monoclinic In$_{2}$AlP$_{2}$As (Cm), point defect O$_{\mathrm{i}}$[0], 36-atom simulation cell / HSE06 / displacement d$_{max}$ of the most displaced host atom: 0.476 Å
tetragonal LaGe$_{2}$NbO$_{8}$ (I-4), point defect V$_{\mathrm{Ge}}$[0] (site 2 of 2), 60-atom simulation cell / r²SCAN / average outward relaxation of the first-neighbor shell around the defect: 0.123 Å / displacement d$_{max}$ of the most displaced host atom: 0.856 Å
Hf3SSe5 (Cm) / r2SCAN+D3(BJ) / mean atomic volume: 24.7 Å³ per atom
Ni3Ge (Pmmn), (100) surface, 8.1 Å film / PBEsol / average DOS within approximately ±0.2 eV of the Fermi level: 1.032 states/eV per atom
(10-11)-oriented hexagonal Nb-Cu compound NbCu$_{2}$ surface (P6/mmm), thickness t = 10.5 Å / HISS / average DOS within approximately ±0.2 eV of the Fermi level: 0.314 states/eV per atom
monoclinic beryllium mercury telluride (BeHg$_{5}$Te$_{6}$) (Cm), point defect Ag$_{\mathrm{Hg}}$ (site 1 of 3), site fraction 1/15 / SOGGA / substitution energy E$_{sub}$: 0.50 eV
triclinic zirconium tantalum oxide (ZrTaO$_{4}$) (P-1), point defect Nb$_{\mathrm{Zr}}$, site fraction 1/6 / PBEsol / average DOS within approximately ±0.4 eV of the Fermi level: 0.275 states/eV per atom
triclinic scandium bismuth oxide (ScBiO$_{3}$) (P-1), point defect Sc$_{\mathrm{Bi}}$[0], 30-atom simulation cell / r²SCAN (remark: doubtful: the cells may differ in a second way, such as a distortion that only some of them made, so their differences needn't come from the stated change) / onset energy of strong light absorption (abs. coeff. 10/μm): 3.637 eV / reflectivity at 589 nm: 16.51 % / real part of the complex refractive index at 589 nm: 2.369 / real part of the complex refractive index at 193 nm: 2.371 / optical extinction coefficient at a wavelength of 193 nm: 1.611
tetragonal La-Au-Zn-Ga compound LaAu$_{2}$ZnGa (I-4m2) / PET-OMat-S (machine-learned potential) (remark: doubtful: it relaxed to a cell whose proportions differ from the given one's by over 8%) / stiffness matrix element C44: 25.91 GPa / Voigt-Reuss-Hill Poisson ratio ν$_{VRH}$: 0.415 / longitudinal wave velocity of the polycrystalline aggregate: 3.164 km/s / polycrystalline transverse sound velocity: 1.206 km/s / Θ$_{D}$ (elastic): 146.4 K
orthorhombic Rh-Co-Ni-Al compound RhCo$_{6}$Ni$_{2}$Al$_{3}$ (Fmmm) / r²SCAN / unit-cell parameter a: 4.902 Å / b-axis lattice constant: 7.821 Å / unit-cell edge length c: 14.72 Å
monoclinic In$_{5}$GaSe$_{3}$S$_{3}$ (Cm), nanosheet, 2 monolayers / r2SCAN+D3(BJ)-ATM (remark: doubtful) / electron affinity: 4.42 eV
tetragonal hafnium zirconium titanium arsenide (HfZrTi$_{2}$As$_{2}$) (I4mm), (1 0 0) surface plane, thickness t = 5.6 Å / PBEsol / workfunction: 3.81 eV